DFT results

- RaZn3O4 (No. 152): r2SCAN+rVV10 calculated density 7.14 g/cm^3, energy relative to the most stable decomposition products 58 meV per atom, cohesive energy Ec 4.15 eV per atom
- Y2ZrN3 (P-3m1): r²SCAN calculated density 6.33 g/cm^3, energy relative to the most stable decomposition products 6 meV per atom, cohesive energy Ec 6.68 eV per atom, D(EF) 0.18 per eV per atom
- Lu2S3 (R-3m): r2SCAN+D4 calculated density 6.19 g/cm^3, energy relative to the most stable decomposition products 92 meV per atom; vs lab value: Lu2S3 (rhombohedral, R-3c): density = 6.26 g/cm³ (298 K)
- α-trigermanium tetranitride: r2SCAN+rVV10 calculated density 5.27 g/cm^3, energy relative to the most stable decomposition products -199 meV per atom, cohesive energy Ec 4.71 eV per atom; vs lab value: density = 5.25 g/cm³ (α)